DFT results

With optB86b-vdW on r2SCAN geometries, we obtain for Os diffusion via vacancies in hexagonal tantalum(III) nitride (P6̄m2) (substitutional on the N site, paired with V_N) (remark: not checked against measurements; may not be converged with the cell's size) a solute-vacancy binding energy (positive if they attract) of 2.38 eV.
Calculations on SrZrO₃ perovskite, Sr site shared with 1 Bi and 1 K per 8 formula units (zero-stress geometry in P1, lowest-energy atomic arrangement found, axes chosen so that a_pc ≤ b_pc ≤ c_pc) with PBEsol on r2SCAN+rVV10 geometries (remark: this method missed its lab check; functionals give different space groups) yield an optical permittivity along a of 4.86, an optical permittivity along b of 4.81 and an optical permittivity along c of 4.85.
With DFT (r2SCAN), we obtain for Sn substituting for Mo at the (112)[1-10] symmetric tilt grain boundary in C11b MoSi2 (one solute atom per 0.82 nm²) (remark: not checked against measurements) a segregation energy from a substitutional site in bulk MoSi2 (negative if bound) (most stable site) of -2.23 eV.
Calculations on Mo diffusing along the (112̄2)[11̄00] STGB of hcp Ru with DFT-PBEsol (remark: the same calculation in r2SCAN missed its lab check) yield a segregation energy from its most stable site in bulk Ru (negative if bound) of -0.17 eV.